Computed values

Compound; Space group; Case; Method; Remark; Result
SnSiO4; Cmmm; +3.6% shear deformation between [100] and [001]; GGA-PBEsol; -; calculated band-gap energy 2.13 eV
cesium cadmium fluoride (CsCdF3); Pm-3m; fixed CsMgF3 cell; r²SCAN; -; static relative permittivity 13.7
ReAuZn2; P4/mmm; -; GGA-PBE; -; "mean density of states in a window of roughly ±0.2 eV centred on EF 0.569 states/eV per atom; Fermi-surface average of vF 4.481 10⁵ m/s"
TiSiN2O; Cc; -; GW (G₀W₀@PBE); -; calculated Eg^dir 4.360 eV
Ta2Se5; Pmm2; -; GGA-PBE; -; mean density of states in a window of roughly ±0.4 eV centred on EF 0.418 states/eV per atom
Zn2Ta2O7; C2/m; -; GGA-PBE; -; electron effective mass 1.21 m_0
SnBi2Sb2Te7; P-3m1; external pressure of 1.5 GPa; PW91; doubtful: the gap is so narrow that the bands may be crossed or inverted; calculated Eg^dir 0.090 eV
lutetium fluoride (LuF3); P-3c1; +1.2% uniaxial strain parallel to [0001]; GGA-PBEsol; -; mean lateral strain ε_lat -0.329 %
CaIn2Si2; P4mm; (001)-plane biaxial strain: +2%; r²SCAN; -; atomic volume 28.6 Å^3/atom
Ga5As3Sb2; R3m; (11-20)-plane biaxial strain: +3.6%; GGA-PBEsol; -; "elastic strain energy 22.97 meV per atom; mean in-plane stress σ∥ (positive = tensile) 4.055 GPa"
SrMoN2; P4/nmm; external pressure of 20 GPa; GGA-PBEsol; -; "mean density of states in a window of roughly ±0.2 eV centred on EF 0.621 states/eV per atom; spin polarization near the Fermi level 8.86 %"
CdZnSe2; R3m; -; r²SCAN; -; "mass density 5.424 g cm⁻³; mean distance to the closest neighbouring atom 2.519 Å; a-axis length 4.156 Å; lattice constant c 41.22 Å; average Se-site bond length (4 nearest neighbors) 2.559 Å"
ZrGe3O8; C222; -; GGA-PBE; -; "a-axis length 5.397 Å; unit cell dimension b 9.707 Å; lattice constant c 5.414 Å; mass density 5.118 g cm⁻³; mean distance to the closest neighbouring atom 1.931 Å; minimum first-shell distance around Ge 1.897 Å"
SbI2; I4/mmm; -; PBE+D3; -; "mean density of states in a window of roughly ±0.2 eV centred on EF 0.559 states/eV per atom; Fermi-surface average of vF 5.209 10⁵ m/s"
TiTa; P4/mmm; -; TPSS; -; atomic volume 17.5 Å^3/atom
hafnium silicate (HfSiO4); P2; -0.75% uniaxial strain parallel to [010]; r²SCAN; -; "longest Si–neighbour distance in the first coordination sphere 1.629 Å; mean lateral strain ε_lat 0.330 %"
Mo2S3Se; P2_1/m; (001)-plane biaxial strain: -1.2%; HSE06@PBE; -; calculated Eg^dir 1.781 eV
Na2CoSnO4; C2/m; (001)-plane biaxial strain: +2%; GGA-PBE; -; "maximum atom-resolved spin moment 2.506 μB; elastic strain energy 5.395 meV per atom; mean in-plane stress σ∥ (positive = tensile) 3.505 GPa"
Mg2CdZnSe4; P4/mmm; -; r2SCAN+rVV10; doubtful; mean density of states in a window of roughly ±0.2 eV centred on EF 0.063 states/eV per atom
YAl3O6; Pm; -; MACE-MPA-0 (machine-learned potential); without LO-TO splitting; highest phonon wavenumber at q = 0 (without LO–TO splitting) 778 cm⁻¹
FeCu3; P4/mmm; -; GGA-PBEsol; -; atomic volume 11.5 Å^3/atom
B6N5P; Amm2; -; revPBE+D3(BJ); -; calculated band-gap energy 0.30 eV
cubic strontium titanate; -; +1% uniaxial strain parallel to [111]; HSE; doubtful: it includes the strain energy of another functional's geometry; elastic strain energy -1.153 meV per atom
PbGeSe4; Cmmm; -; GGA-PBE; without LO-TO splitting; highest phonon wavenumber at q = 0 (without LO–TO splitting) 173 cm⁻¹